First-principles data

compound; symmetry; system; functional; remark; theoretical band gap [eV]
ordered VNiGe₀.₅Si₀.₅; P4mm; -; HSE06; -; 0.00
InGa2Te2; Cm; -; r2SCAN; -; 0.00
ordered Cd₀.₇₅Zn₀.₂₅S₀.₇₅Te₀.₂₅; Pm; ε_biax = +0.5% in the (010) plane; LDA; -; 0.58
AlInO₃; R3m; uniaxial strain ∥ [112̄0]: +0.5%; DD-PBE0; -; 4.59
MgHgSn2P4; I-4; +1.6% uniaxial strain along [001]; WC; -; 0.46
Nb₃CN₂; P6̄2m; -; WC; -; 0.00
Ag₂AuSc; P4mm; -; TM; -; 0.00
Sr₄GeTeI₂; P2/m; uniaxial strain ∥ [100]: +1.5%; rev-vdW-DF2; doubtful: the gap is so narrow that the bands may be crossed or inverted; 0.07